tetragonal ordered BaZn0.5Cd0.5 (P4/mmm) | DFT-r2SCAN | density of states within about 0.2 eV of the Fermi energy 0.747 states/eV per atom | mean Fermi velocity ⟨v_F⟩ 5.496 10⁵ m/s | isotropically averaged Drude plasma energy 4.594 eV | intraband plasma energy for polarisation parallel to the basal plane 4.554 eV | c-axis unscreened plasma energy 4.674 eV | (ρλ)_ab 15.97 10⁻¹⁶ Ω m²
tetragonal InNiSn (I4/mmm) | vdW-DF3-opt1 | density of states within about 0.2 eV of the Fermi energy 0.412 states/eV per atom
hexagonal LuNiZn (P-62m) | DFT-r2SCAN | density of states within about 0.2 eV of the Fermi energy 0.754 states/eV per atom | isotropic shear modulus μ (Hill approximation) 25.99 GPa | E_VRH 71.96 GPa | elastic modulus C11 127.2 GPa | elastic modulus C12 98.18 GPa | elastic modulus C13 90.99 GPa
rhombohedral Pd3PtSc2 (R-3m) | WC | density of states within about 0.2 eV of the Fermi energy 0.717 states/eV per atom
VPdNi2Ge2 (P4mm) | DFT-PBEsol | density of states within about 0.2 eV of the Fermi energy 0.938 states/eV per atom
orthorhombic GaNiZn (Amm2) | DFT-PBEsol | density of states within about 0.2 eV of the Fermi energy 0.402 states/eV per atom | isotropic shear modulus μ (Hill approximation) 57.62 GPa | E_VRH 148.7 GPa | ν_VRH 0.291 | longitudinal wave speed c_L in a polycrystal 5.155 km/s | v_t (polycrystal) 2.800 km/s
Sc4In2C (I4/mmm) | DFT (LDA) | density of states within about 0.2 eV of the Fermi energy 0.733 states/eV per atom
NbV3C4 (Pmm2) | vdW-DF-C09 | density of states within about 0.2 eV of the Fermi energy 0.689 states/eV per atom
tetragonal Ag3BiS4 (I-42m), on the lattice of Ag3BiSe4 | r2SCAN+SOC | density of states within about 0.2 eV of the Fermi energy 0.407 states/eV per atom
TiSnS2Se2 (Pm), at 6 GPa | r2SCAN+D3(BJ) | density of states within about 0.2 eV of the Fermi energy 0.191 states/eV per atom
PtPdNi2Si2 (P3m1) | N12 (remark: doubtful: it relaxed to a cell whose proportions differ from the given one's by over 8%) | density of states within about 0.2 eV of the Fermi energy 0.496 states/eV per atom
orthorhombic GeNiPtSi (Pmn2_1) | DFT-r2SCAN | density of states within about 0.2 eV of the Fermi energy 0.276 states/eV per atom